DFT results

Compound, Space group, System, Method, Remark, Result
Pt5Se7STe2, "P-1, #2", long dopant–dopant distance, HSEsol, -, density of states within about 0.4 eV of the Fermi level 0.166 states/eV per atom
Te3As4, "R-3m, #166", "V_Te (q = 0) center (6-fold site), 49-atom simulation cell", r²SCAN+SOC, -, density of states within about 0.4 eV of the Fermi level 0.343 states/eV per atom
MoTi2C2Si, "P3m1, #156", "Mo_Ti (q = 0) center (site 3 of 4), 48-atom simulation cell", r²SCAN+rVV10, -, density of states within about 0.4 eV of the Fermi level 0.398 states/eV per atom
InPd3, "Pm-3m, #221", "Li_In center, sublattice concentration 1/8", BEEF-vdW, -, density of states within about 0.4 eV of the Fermi level 0.781 states/eV per atom
In2Ag2MgBa, "P-3m1, #164", -, MS-PBEl, -, density of states within about 0.4 eV of the Fermi level 0.461 states/eV per atom
δ-WN, P-6m2, "Se substituting for N, 1 in 18", MS1, -, density of states within about 0.4 eV of the Fermi level 0.486 states/eV per atom
BaCaCu2Si2, P-3m1, -, DFT-PBEsol, doubtful, density of states within about 0.4 eV of the Fermi level 0.584 states/eV per atom
SnAu4Ca3, "R-3m, #166", "V_Ca (q = 0) center (14-fold site), 32-atom simulation cell", r²SCAN+SOC, -, density of states within about 0.4 eV of the Fermi level 0.351 states/eV per atom
AuNi3Sb8, "R-3, #148", "Sb_Ni (q = 0) center, 48-atom simulation cell", DFT-PBEsol, -, density of states within about 0.4 eV of the Fermi level 0.410 states/eV per atom
NiCo2Ti, "P4/mmm, #123", "Co_Ni (q = 0) center, 32-atom simulation cell", DFT-r2SCAN, doubtful, density of states within about 0.4 eV of the Fermi level 0.577 states/eV per atom; spin polarisation near the Fermi level -84.07 %; net spin moment of the cell 15.3 μB; largest spin moment on one atom 1.375 μB
Sc3HfCu2, P4/mmm, -, DFT (LDA), -, density of states within about 0.4 eV of the Fermi level 1.047 states/eV per atom
Pt2Ta, "Pnma, #62", -, DFT-HSE06, -, density of states within about 0.4 eV of the Fermi level 0.406 states/eV per atom
Al3GaPt4Sr2, "P-4m2, #115", "V_Pt (q = 0) center (site 2 of 3), 30-atom simulation cell", rMS-RPBEl, -, density of states within about 0.4 eV of the Fermi level 0.451 states/eV per atom
TiW2SiC4, "P3m1, #156", "B_C center (next to 4 W), sublattice concentration 1/16", DFT-PBEsol, "doubtful: the average over energy may be far from the value at the Fermi level itself, and can even change the other way", density of states within about 0.4 eV of the Fermi level 0.392 states/eV per atom
Nb5Ta3N12, "Pm, #6", -, DFT-HSE06, "doubtful: the cells may differ in a second way, such as a distortion that only some of them made, so their differences needn't come from the stated change", density of states within about 0.4 eV of the Fermi level 0.144 states/eV per atom
Al4PtIr3, "P4/mmm, #123", -, BEEF-vdW, -, density of states within about 0.4 eV of the Fermi level 0.212 states/eV per atom
ZnPd2Sr, "C2/m, #12", "Pd_Sr (q = 0) center (20-fold site), 36-atom simulation cell", DFT-r2SCAN, -, density of states within about 0.4 eV of the Fermi level 0.288 states/eV per atom
GaPdY2, "Fm-3m, #225", "Pd_Y (q = 0) center, 32-atom simulation cell", r²SCAN+SOC, -, density of states within about 0.4 eV of the Fermi level 0.589 states/eV per atom
MnAgIn2SeS3, Cm, -, DFT-r2SCAN, -, density of states within about 0.4 eV of the Fermi level 0.295 states/eV per atom; spin polarisation near the Fermi level -45.47 %; largest spin moment on one atom 4.135 μB
Al3Co, "P-1, #2", "Co_Al (q = 0) center (site 1 of 7), 32-atom simulation cell", BLYP, -, density of states within about 0.4 eV of the Fermi level 0.399 states/eV per atom; spin polarisation near the Fermi level -10.87 %; net spin moment of the cell 1.779 μB; largest spin moment on one atom 1.131 μB
SrCuGa2Al, I-4m2, "Ni substituting for Cu, 1 in 5", DFT-HSE06, -, density of states within about 0.4 eV of the Fermi level 0.338 states/eV per atom
Co6LiGe6, "P-31m, #162", "Ga_Ge center (site 3 of 3), sublattice concentration 1/18", DFT-PBEsol, -, density of states within about 0.4 eV of the Fermi level 0.817 states/eV per atom
W2Ta5CN6, "P3m1, #156", "O_N center (site 3 of 6), 4.17% O doping", DFT-r2SCAN, -, density of states within about 0.4 eV of the Fermi level 0.286 states/eV per atom
NbTi3Cr2N6, "P3m1, #156", -, DFT-r2SCAN, -, density of states within about 0.4 eV of the Fermi level 0.340 states/eV per atom; spin polarisation near the Fermi level -5.60 %; largest spin moment on one atom 2.478 μB
AlTi3C, "R-3m, #166", "In_Al center, sublattice concentration 1/7", DFT-HSE06, -, density of states within about 0.4 eV of the Fermi level 0.450 states/eV per atom
La2Pd3AlSi4, P-4m2, "neutral La-on-Pd antisite (5-fold site), 30-atom cell", DFT-r2SCAN, -, density of states within about 0.4 eV of the Fermi level 0.382 states/eV per atom
Co8HfMg3, "P3m1, #156", "Au_Co center (site 2 of 4), sublattice concentration 1/24", DFT-PBEsol, -, density of states within about 0.4 eV of the Fermi level 1.096 states/eV per atom; spin polarisation near the Fermi level -44.09 %; net spin moment of the cell 25.65 μB; largest spin moment on one atom 1.389 μB
Ru3Pt2, I4/mmm, -, DFT-PBEsol, -, density of states within about 0.4 eV of the Fermi level 1.074 states/eV per atom
Mo2VTiO6, "R3, #146", "Nb_Ti center, sublattice concentration 1/4", DFT-PBEsol, doubtful: the cell isn't fully relaxed, density of states within about 0.4 eV of the Fermi level 0.528 states/eV per atom; spin polarisation near the Fermi level -7.08 %; net spin moment of the cell 2.448 μB; largest spin moment on one atom 1.119 μB
Pt2Te3, "R-3m, #166", "Sn_Pt center (next to 6 Te), sublattice concentration 1/16", DFT-HSE06, -, density of states within about 0.4 eV of the Fermi level 0.234 states/eV per atom
RhRu3, "P63/mmc, #194", -, r²SCAN+rVV10, -, density of states within about 0.4 eV of the Fermi level 0.872 states/eV per atom
VTiNb2S8, "Cmmm, #65", -, MS0, -, density of states within about 0.4 eV of the Fermi level 0.564 states/eV per atom